DFT results

When MgRhPdSb [F-43m] is calculated with hybrid DFT (HSE06), the theoretical VBM–CBM gap is 0.00 eV.
We ran r2SCAN+rVV10 on Ga2SbTe4 [No. 126] and found that its theoretical VBM–CBM gap is 0.95 eV.
When V2TiNa3Te6 [No. 12] is calculated with hybrid DFT (HSE06), the theoretical VBM–CBM gap is 0.30 eV.
When MgAl2GeN4 [I-42m] is calculated with hybrid DFT (HSE06), the theoretical VBM–CBM gap is 4.71 eV.
We ran hybrid DFT (HSE06) on SnTlSrNa [No. 216] and found that its theoretical VBM–CBM gap is 0.36 eV.
When PuSc3Li4S8 [No. 166] is calculated with hybrid DFT (HSE06), the theoretical VBM–CBM gap is 1.65 eV.
When Ga2InCl7 [No. 33] is calculated with hybrid DFT (HSE06), the theoretical VBM–CBM gap is 4.59 eV.
When ZnTl2CsCl5 [No. 140] is calculated with r2SCAN+rVV10, the theoretical VBM–CBM gap is 3.81 eV.
When KCsSiOSe2 [No. 2] is calculated with r2SCAN+rVV10, the theoretical VBM–CBM gap is 3.14 eV.
We ran hybrid DFT (HSE06) on PaLi2Rb2S4 [No. 12] and found that its theoretical VBM–CBM gap is 2.16 eV.
We ran r2SCAN+rVV10 on La4RhIrSe2 [P2/m] and found that its theoretical VBM–CBM gap is 0.00 eV.
When CuCaRb2Cl5 [No. 36] is calculated with hybrid DFT (HSE06), the theoretical VBM–CBM gap is 4.08 eV.
We ran DFT (r2SCAN) on Au4MgCa3 [No. 123] and found that its theoretical VBM–CBM gap is 0.00 eV.
When TiBaLi2Se4 [No. 121] is calculated with hybrid DFT (HSE06), the theoretical VBM–CBM gap is 2.52 eV.
When NaTl2V3F12 [R-3m] is calculated with r2SCAN+U, the theoretical VBM–CBM gap is 1.21 eV.
When SnGa2BaS6 [No. 15] is calculated with hybrid DFT (HSE06), the theoretical VBM–CBM gap is 1.29 eV.